[BEEF-vdW] ScRhPtIn, (100) film, about 11 Å thick: work function = 4.13 eV